Computed values

[DFT-PBE] Hf2Si2SeS (P4mm): V/N = 18 Å3/atom